formula, system, theory, remark, vertical level above valence band of 4H-SiC (charge +1 to 0) [eV], relaxation energy after the vertical transition (charge +1 to 0) [eV], vertical level above valence band of 4H-SiC (charge 0 to +1) [eV], relaxation energy after the vertical transition (charge 0 to +1) [eV], mass-weighted displacement ΔQ between the charge states (+1/0) [amu^½ Å]
C-site Si near the boundary between SiO2 and polar-face 4H-SiC, "3.8 Å beneath the SiO2-covered (0001) Si face of 4H-SiC, interface 1, site coordinated to 4 Si", HSE, one site in one model; this method missed its lab check, 0.64, 0.39, -0.05, 0.30, 0.9